PBEsol+SOC gives cubic Cr1 Mn2 Ni1 [Fm3̄m] (remark: doubtful) a magnetic moment of 1.02 μB per atom.